Compound & Symmetry & Case & experimental value & Functional & Remark & Computed band gap [eV] \\
\hline
SnTiS$_4$ & Imma & (1 1 0) surface plane, 7.6 Å slab & - & HSE06 hybrid DFT & doubtful: the cells may differ in a second way, such as a distortion that only some of them made, so their differences needn't come from the stated change & 1.36 \\
CdTeMoO$_6$ & P$\bar{4}$2$_1$m & 2D slab, 1-layer & bulk CdTeMoO6 (tetragonal, P-421m): band gap = 3.59 eV & PBE+D3(BJ) & - & 3.30 \\
TiHf$_2$C$_3$ & I4/mmm & (0 0 1) surface plane, 13.5 Å slab & - & r2SCAN+rVV10 & - & 0.00 \\
GaN (gallium(III) nitride) & - & (110) slab, thickness ~11 Å, In replacing the outermost Ga atoms & - & PBE0@PBE & - & 1.92 \\